At the r2SCAN+rVV10 level, Na₄PbO₄ [P1̄, no. 2] shows an E_form of -1.46 eV atom⁻¹.